Computed values

exit-channel complex of the gas-phase AlH(CH₃)₂ + Al(C₂H₅)₃ → AlH(C₂H₅)(CH₃) + Al(C₂H₅)₂(CH₃) ligand exchange, singlet
functional: r²SCAN-D4//ωB97X-D3(BJ)
remark: not checked against measurements
enthalpy relative to the separated reactants at 298 K: -126.8 kJ mol⁻¹